Computed values

With DFT (r2SCAN), we obtain for SnGa4Co6Ge3 (C2, #5) a volume of 13.3 Å^3/atom.